szomolnokite (H₂FeSO₅) [C2/c], neutral vacant oxygen site (Va_O) (next to 2 H), 36-atom supercell
functional: r²SCAN
remark: not the ground state
total spin moment per cell: 16 μB
maximum atom-resolved spin moment: 3.735 μB

Mo₄S₃Se₅ [P3m1], niobium-on-molybdenum substitution (Nb_Mo) (site 2 of 4), 1 out of 12
functional: r2SCAN+D3(BJ)
remark: doubtful
total spin moment per cell: 0.212 μB
maximum atom-resolved spin moment: 0.051 μB

stishovite (SiO₂) [P4₂/mnm], fluorine-on-oxygen substitution (F_O), biaxial ε∥ = -3.6% on (001), doping level 1/16
functional: PBE+rVV10L
remark: doubtful
total spin moment per cell: 0.001 μB
maximum atom-resolved spin moment: 0.000 μB

barium strontium ruthenium oxide BaSrRu₂O₆ [Imm2], neutral vacant ruthenium site (Va_Ru), 30-atom supercell
functional: HSE
total spin moment per cell: 12 μB
maximum atom-resolved spin moment: 1.421 μB

Ge₄Te₃Se, antimony-on-tellurium substitution (Sb_Te) (site 2 of 2) in a sheet, 16.7% Sb doping
functional: LAK
remark: doubtful: the moment doesn't fit the electron count, so bands are partly filled on this k-mesh
total spin moment per cell: 0.556 μB
maximum atom-resolved spin moment: 0.066 μB

rhombohedral KNbO3 [R3m], Ru substituting for Nb, 1 in 7
functional: PW91
total spin moment per cell: 3 μB
maximum atom-resolved spin moment: 1.752 μB

magnesium scandium selenide MgSc₂Se₄ [I4₁/amd], chlorine-on-selenium substitution (Cl_Se), 1 out of 16
functional: PBE0
remark: doubtful
total spin moment per cell: 0.499 μB
maximum atom-resolved spin moment: 0.053 μB

fluorite-type SrCl₂, silver-on-strontium substitution (Ag_Sr), 1 out of 8
functional: GGA-PBE
total spin moment per cell: 0.997 μB
maximum atom-resolved spin moment: 0.204 μB

β-BiI [C2/m], tellurium-on-iodine substitution (Te_I) (site 2 of 2), 1 out of 12
functional: r2SCAN+D3(BJ)-ATM
remark: doubtful: the moment doesn't fit the electron count, so bands are partly filled on this k-mesh
total spin moment per cell: 0.500 μB
maximum atom-resolved spin moment: 0.174 μB

GeSi5 [P3m1], neutral Ge vacancy (site 2 of 2), 48-atom cell
functional: revPBE
remark: doubtful
total spin moment per cell: 0.206 μB
maximum atom-resolved spin moment: 0.027 μB

Ga₃InSe₂S₂ [P3m1], neutral gallium on the selenium site (Ga_Se) (site 1 of 2), 32-atom supercell
functional: DFT-LDA
remark: doubtful: the moment doesn't fit the electron count, so bands are partly filled on this k-mesh
total spin moment per cell: 0.634 μB
maximum atom-resolved spin moment: 0.092 μB

Zn₃SnMg₂S₃Se₃ [P31m], arsenic-on-selenium substitution (As_Se), 1 out of 9
functional: GGA-PBE
remark: doubtful
total spin moment per cell: 0.500 μB
maximum atom-resolved spin moment: 0.074 μB

Al4SeS3 [P3m1], neutral Al vacancy (site 3 of 4), 32-atom cell
functional: PBE+D3(BJ)
remark: doubtful
total spin moment per cell: 0.119 μB
maximum atom-resolved spin moment: 0.006 μB

Al₇P₄As₃ [R3m], neutral vacant arsenic site (Va_As) (site 3 of 3), 42-atom supercell
functional: HSE03
remark: doubtful
total spin moment per cell: 0.500 μB
maximum atom-resolved spin moment: 0.029 μB

SnGeSi₂O₈ [Immm], tantalum-on-tin substitution (Ta_Sn), 1 out of 4
functional: DFT-LDA
total spin moment per cell: 0.926 μB
maximum atom-resolved spin moment: 0.516 μB

B2AsSb [P-4m2], neutral Sb vacancy, 32-atom cell
functional: PW91
total spin moment per cell: 0.928 μB
maximum atom-resolved spin moment: 0.066 μB